Calculated properties

Ni3Pt5(104) (space group P4/mmm), outermost layer Ni3Pt5, subsurface Ni3Pt5 | r2SCAN | surface energy γ 1.75 J m-2
PdAu4(001) (space group C2/m), outermost layer Au, subsurface Au and Pd | r2SCAN | surface energy γ 1.26 J m-2
Ba2Cu2O3(100) (space group C2/m), outermost layer O, subsurface Ba | r2SCAN | surface energy γ 0.55 J m-2
BaS3 (space group P-421m), (100) surface, ending in S over BaS | r2SCAN+rVV10 | surface energy γ 0.59 J m-2
NaAu(CN3S2)2·3H2O (space group P-1), (001) surface, ending in H over O | r2SCAN+rVV10 | surface energy γ 0.26 J m-2
cotunnite-type PbBr2(001), outermost layer Br, subsurface Pb | r2SCAN+rVV10 | surface energy γ 0.23 J m-2
YSc3O(001) (space group P21/c), outermost layer Sc2O, subsurface YSc | r2SCAN | surface energy γ 1.20 J m-2
EuC2(110) (space group I4/mmm), outermost layer EuC2, subsurface EuC2 | r2SCAN | surface energy γ 0.55 J m-2
Ca3CrN3(001) (space group Cmcm), outermost layer Ca3CrN3, subsurface Ca3CrN3 | r2SCAN | surface energy γ 0.86 J m-2
SrSbF5(011) (space group Pbcm), outermost layer F, subsurface 2 F | r2SCAN | surface energy γ 0.42 J m-2
IrGe2(20-1) (space group C2/m), outermost layer Ge, subsurface Ge and Ir | r2SCAN | surface energy γ 1.02 J m-2
BaBi2O6(10-11) (space group P-31m), outermost layer O, subsurface O and Bi | r2SCAN | surface energy γ 0.71 J m-2
IrBi2 (space group P21/c), (010) surface, ending in Bi over Ir | r2SCAN+rVV10 | surface energy γ 1.09 J m-2
LuRu3O9 (space group P21/m), (001) surface, ending in half a plane of Ru over O | r2SCAN | surface energy γ 1.11 J m-2
delafossite CoPdO2(10-11) (space group R-3m), outermost layer half a layer of Pd, subsurface O | r2SCAN+U | surface energy γ 2.21 J m-2
PdBe5(100) (space group F-43m), outermost layer half a layer of Be, subsurface 2 Be | r2SCAN | surface energy γ 2.51 J m-2
rhombohedral Y2Co17(01-12), outermost layer half a layer of Co, subsurface YCo | r2SCAN | surface energy γ 2.24 J m-2
BaAlGe(0001) (space group P-6m2), outermost layer half a layer of Ba, subsurface AlGe | r2SCAN | surface energy γ 0.89 J m-2
Zr4CuSi4(001) (space group C2/m), outermost layer half a layer of Cu, subsurface ZrSi | r2SCAN | surface energy γ 1.90 J m-2
Hf5NiSn3 (space group P63/mcm), (0001) surface, ending in half a plane of Hf2Ni over Hf3Sn3 | r2SCAN | surface energy γ 1.57 J m-2
RbLaNb2O7 (space group Imma), (010) surface, ending in half a plane of Rb over O | r2SCAN | surface energy γ 0.26 J m-2
SrMgB2O5 (space group P21/c), (001) surface, ending in O over Sr | r2SCAN | surface energy γ 1.03 J m-2
LaNiBi(110) (space group F-43m), outermost layer LaNiBi, subsurface LaNiBi | r2SCAN | surface energy γ 0.95 J m-2
CaLa2C(10-10) (space group P-3m1), outermost layer La, subsurface CaC | r2SCAN | surface energy γ 0.69 J m-2